Simulation summary

Nb6MoSn (Pm-3) | r²SCAN | electrons per atom (filled shells, Nb 4d): 4.3 | band centre from the Fermi level (filled shells, Nb 4d): -1.96 eV | electrons per atom (filled shells, Mo 4d): 5.2 | band centre from the Fermi level (filled shells, Mo 4d): -1.98 eV | electrons per atom (filled shells, Sn 5s): 1.2 | band centre from the Fermi level (filled shells, Sn 5s): -8.62 eV
LaCeBr6 (Amm2) | HSE | calculated band gap: 3.8 eV
Cs2KLuSb2 (Ibam) | r2SCAN+rVV10 | mean Bader charge (Cs): 0.70 e | mean Bader charge (K): 0.72 e | mean Bader charge (Lu): 1.59 e | mean Bader charge (Sb): -1.86 e
Zn2MnBr8 (C2/m) | r2SCAN+U+rVV10 | site moments (Mn): 3.86 μB
MnAl5 (P6322) | r²SCAN | Curie Weiss temperature: -852 K
AlCrF5 (Immm) | r2SCAN+U | density: 3.45 g/cm³
VSeI (I-4m2) | r2SCAN+rVV10 | energy above hull: 16 meV/atom | cohesive energy: 3.89 eV/atom | density: 5.47 g/cm³ | formation energy with spin-orbit coupling: -0.854 eV/atom
Rb3PuF6 (P21/c) | r2SCAN+U | formation energy: -3.4 eV per atom
C10H8AgCuN5O8 (P-1) | r2SCAN+rVV10 | calculated least direct gap: 1.29 eV
La2Ir3Al (R-3m), 193Ir Mössbauer resonance | r²SCAN | isomer shift against Ir metal (Ir): 0.69 mm/s
CrIrBe4 (F-43m) | r²SCAN | electrons per atom (filled shells, Cr 3d): 4.9 | band centre from the Fermi level (filled shells, Cr 3d): -2.40 eV | electrons per atom (filled shells, Ir 5d): 7.8 | band centre from the Fermi level (filled shells, Ir 5d): -3.76 eV
Rh2FeAl (P4/mmm) | r²SCAN | quadrupole coupling size (Al): 1.51 MHz | highest NQR line (Al): 0.453 MHz
Y3Te2S (I4/mmm) | r2SCAN+rVV10 | daylight through a 10 nm film: 61 % | width of hyperbolic range: 0.54 eV | mean interband ε2 from 800 to 2500 nm: 20
CaIrSn (Pnma) | r²SCAN | interband ε2 (3 eV): 9.2 | interband ε2 (5 eV): 6.8
YRu2Zn20 (Fd-3m) | r²SCAN | electrons per atom (filled shells, Y 4d): 3.4 | band centre from the Fermi level (filled shells, Y 4d): -1.78 eV | electrons per atom (filled shells, Ru 4d): 8.1 | band centre from the Fermi level (filled shells, Ru 4d): -2.23 eV | electrons per atom (filled shells, Zn 3d): 10 | band centre from the Fermi level (filled shells, Zn 3d): -7.34 eV
Mo5CoRh6 (Immm) | r²SCAN | mean Bader charge (Mo): 0.72 e | mean Bader charge (Co): 0.19 e | mean Bader charge (Rh): -0.63 e